Task: estimate the B2GP-PLYP-D3(BJ)//ωB97X-D3(BJ) result for the gas-phase dissociative ionization e⁻ + Ta(NtBu)H2 → Ta(NtBu)H + H⁺ + 2 e⁻ (remark: not checked against measurements; a ground state's spin is unsure; lacks the spin-orbit correction).
Answer: reaction threshold energy from thermochemistry at 0 K 16.87 eV